orthorhombic HgCa<sub>2</sub>O<sub>3</sub> (Immm)
functional: DFT-LDA
Debye temperature from elastic wave velocities: 344.6 K

orthorhombic NiCoSi (Pnma), under 10 GPa
functional: GGA-PBEsol
theoretical band gap: 0.00 eV